Simulation summary

O vacancy near the interface of HfO2/SiO2 on Si(001) (model 2), 0.6 Å into amorphous SiO₂ from interface 3 (second SiO₂/HfO₂ interface), site bonded to 1 Hf and 1 Si by DFT (r2SCAN) (remark: one site in one model; a nearby site is lower; a lower state of another sort isn't counted; the same calculation in HSE06 missed its lab check) -> defect effective U parameter centered on charge state +1 0.12 eV
a Ga vacancy near the interface of SiO2 on the polar faces of Al0.25Ga0.75N, 1.2 Å into the Al0.25Ga0.75N from interface 2, the N face, (000-1), of Al0.25Ga0.75N against SiO2, at a site bonded to 4 N by DFT (r2SCAN) (remark: one site in one model; the defect moves or rebonds away from this site; includes a wider rearrangement of the stack; not converged with the cell's size; the same calculation in HSE06 missed its lab check) -> defect effective U parameter centered on charge state +2 0.76 eV, defect effective U parameter centered on charge state 0 -0.36 eV, defect effective U parameter centered on charge state -1 0.40 eV
interstitial H near the interface of amorphous Al2O3 on ZnO(11-20), 5.5 Å into ZnO from interface 1, charge +1 configuration bonded to 1 O, charge -1 configuration bonded to 3 Zn by TASK (remark: one site in one model; the same calculation in HSE06 missed its lab check) -> defect effective U parameter centered on charge state 0 -2.09 eV
single O vacancy near where noncrystalline Al₂O₃ meets the (001) face of SnO, in SnO, 7.6 Å from interface 2, bonded to 4 Sn atoms by HSE06+D3(BJ) (remark: one site in one model; not converged with the cell's size; this method missed its lab check) -> defect effective U parameter centered on charge state +1 0.19 eV
Hf_Mo defect near the amorphous HfO₂/1L MoS₂ interface, 3.0 Å into monolayer MoS₂ from interface 2, site bonded to 6 S by HISS (remark: one site in one model; a broken-symmetry spin state) -> defect effective U parameter centered on charge state 0 0.53 eV, defect effective U parameter centered on charge state -1 0.50 eV
N vacancy near the interface of SiO2 on Si3N4 (model 2), 4.9 Å deep in the a-Si₃N₄ layer measured from interface 2, bonded to 3 Si by HISS (remark: one site in one model; the carrier is trapped on other atoms nearby; its rebonding leaves an atom further out short of a bond; the same calculation in HSE06 missed its lab check) -> defect effective U parameter centered on charge state +2 -0.80 eV
near-interface V_Si for SiO₂ on polar-face 4H-SiC (model 3), distance 3.2 Å into the 4H-SiC layer from interface 1, 4H-SiC Si-face (0001) / SiO₂, site with 4 bonds to C by HISS (remark: one site in one model; the defect moves or rebonds away from this site; a broken-symmetry spin state; the same calculation in HSE06 missed its lab check) -> defect effective U parameter centered on charge state +1 0.82 eV, defect effective U parameter centered on charge state 0 -0.30 eV, defect effective U parameter centered on charge state -1 0.67 eV
a Ge vacancy near the interface of SiO2 on Si0.75Ge0.25(001) strained to Si, 2.1 Å into the Si0.75Ge0.25 from interface 1, at a site bonded to 1 Ge + 3 Si by DFT (r2SCAN) (remark: one site in one model; the defect moves or rebonds away from this site; includes a wider rearrangement of the stack; its rebonding leaves an atom further out short of a bond; the same calculation in HSE06 missed its lab check) -> defect effective U parameter centered on charge state 0 0.55 eV, defect effective U parameter centered on charge state -1 0.67 eV
C interstitial near the Al₂O₃/4H-SiC(0001) interface, depth 1.7 Å in a-Al₂O₃ from interface 2 with the C face (0001̄) of 4H-SiC, bonding 1Al+2O (charge 0) and 2Al+1O (charge -4) by HISS (remark: one site in one model; includes a wider rearrangement of the stack; its rebonding leaves an atom further out short of a bond; involves a charge that breaks a bond of the interface's own; the defect moves or rebonds away from this site; not converged with the cell's size; the same calculation in HSE06 missed its lab check) -> defect effective U parameter centered on charge state -1 0.14 eV, defect effective U parameter centered on charge state -2 2.23 eV
N_O defect near the interface between amorphous Al₂O₃ and the amorphous InGaZnO₄ beneath it, 5.2 Å deep in the a-Al₂O₃ layer measured from interface 2, bonded to 3 Al by TASK (remark: one site in one model; a nearby site is lower; a lower state of another sort isn't counted; includes a wider rearrangement of the stack; not converged with the cell's size; an unsure charge correction; the same calculation in HSE06 missed its lab check) -> defect effective U parameter centered on charge state +4 1.71 eV, defect effective U parameter centered on charge state +3 -1.22 eV
interstitial hydrogen close to the interface between Al₂O₃ and In₀.₅Ga₀.₅As(110), 0.1 Å into the In0.5Ga0.5As from interface 2, the lower (110) face of In0.5Ga0.5As against Al2O3, bonded to 1 As at charge +1, bonded to 1 Ga at charge -1 by HISS (remark: one site in one model; its depth differs with its charge; the same calculation in HSE06 missed its lab check) -> defect effective U parameter centered on charge state 0 -1.06 eV
O_i point defect near the interface of a-La₂O₃ on a-SiO₂, in amorphous La₂O₃, 5.3 Å away from interface 1, relaxed coordination 3 × La + 1 × O in charge state +2 and 4 × La in charge state -2 by TASK (remark: one site in one model; includes a wider rearrangement of the stack; the same calculation in HSE06 missed its lab check) -> defect effective U parameter centered on charge state 0 0.87 eV
an O vacancy near the interface of Al2SiO5 on GaN(0001), 2.5 Å into the amorphous Al2SiO5 from interface 2, the N face, (000-1), of GaN against Al2SiO5, at a site bonded to 1 Al + 1 Si by DFT (r2SCAN) (remark: one site in one model; a nearby site is lower; a lower state of another sort isn't counted; not converged with the cell's size; a lower structure may be missing; the same calculation in HSE06 missed its lab check) -> defect effective U parameter centered on charge state +1 -0.16 eV
interstitial oxygen close to the interface between HfO₂ and GaN(0001), 0.3 Å into the GaN from interface 1, the Ga face, (0001), of GaN against HfO2, bonded to 1 Ga + 1 N at charge 0, bonded to 1 Ga + 2 Hf at charge -2 by hybrid DFT (HSE06) (remark: one site in one model; the defect moves or rebonds away from this site; its depth differs with its charge; this method missed its lab check) -> defect effective U parameter centered on charge state -1 -1.34 eV
O-site N in amorphous Ga-Zn mixed oxide ([Ga]:[Zn] = 1:2), parent site O, CN = 4: Ga (1.85 Å), Zn (2.01, 2.01, 2.10 Å) by HSE06 (relaxed in HSE06) (remark: a learned potential made the glass; not checked against measurements, and a related check on crystals missed; one site in one model; may include the glass's own relaxation) -> U_eff -0.28 eV
interstitial O at the interfaces of SiO₂ on both polar surfaces of GaN, 5.1 Å into the GaN from interface 2, the N face, (000-1), of GaN against SiO2, bonded to 4 Ga at charge +2, bonded to 3 Ga at charge -2 by DFT (r2SCAN) (remark: one site in one model; includes a wider rearrangement of the stack; the defect moves or rebonds away from this site; the same calculation in HSE06 missed its lab check) -> defect effective U parameter centered on charge state +1 0.00 eV, defect effective U parameter centered on charge state 0 1.64 eV